Simulation summary

Crystal & Functional & Remark & Result \\
\hline
amorphous Zr58Pb37Ba5 oxide & r²SCAN with HSE06's shift & a learned potential made the glass & calculated Tauc gap 3.457 eV; refractive index at 633 nm 2.233 \\
amorphous zirconium hafnium lanthanum oxynitride (Zr₀.₅₆Hf₀.₃₇La₀.₀₇O₁.₀₈₇N₀.₅₈₅) & r²SCAN with HSE06's shift & a learned potential made the glass & calculated Tauc gap 3.410 eV; refractive index at 633 nm 2.411 \\
amorphous Si61Sr39 oxynitride with 14% N & r²SCAN with HSE06's shift & a learned potential made the glass & calculated Tauc gap 5.341 eV; refractive index at 633 nm 1.678 \\
a-Al₀.₆₈Mg₀.₃₂O₁.₃₄ & r²SCAN with HSE06's shift & a learned potential made the glass & calculated Tauc gap 5.049 eV; refractive index at 633 nm 1.670 \\
a-Te₀.₆₂Ge₀.₂₁Sb₀.₁₇ & r²SCAN with HSE06's shift & a learned potential made the glass; this method failed a lab check: Tauc gap, between like materials & calculated Tauc gap 0.556 eV \\
a-Te-As (10 at.% As, balance Te) & r²SCAN with HSE06's shift & a learned potential made the glass; this method failed a lab check: Tauc gap, between like materials & calculated Tauc gap 0.561 eV \\
a-Ge₀.₃₈Se₀.₃₄As₀.₂₈ & r²SCAN with HSE06's shift & a learned potential made the glass; this method failed a lab check: Tauc gap, between like materials & calculated Tauc gap 0.838 eV \\
amorphous Zr52Ta38Al10 oxide & r²SCAN with HSE06's shift & a learned potential made the glass & calculated Tauc gap 4.918 eV; refractive index at 633 nm 2.121 \\